Calculated properties

GST-124 [R3m, rhombohedral]
functional: HSE06+D3
ΔH_f: -0.1 eV atom⁻¹
expt.: GeSb2Te4 (layered tetradymite-like, R-3m): formation enthalpy = -79.14 kJ/mol, or -0.1172 eV/atom (298 K, silver-saturated, extrapolated from 455-505 K, EMF of galvanic cells)

Sc5Si2Te [Cmcm, orthorhombic]
functional: r2SCAN+rVV10
ΔH_f: -0.9 eV atom⁻¹